AlH3Cl_ads → AlH3_ads + Cl_ads on aluminum-terminated RuAl(100)
functional: RPBE//rev-vdW-DF2
activation energy from the adsorbed reactant: 0.63 eV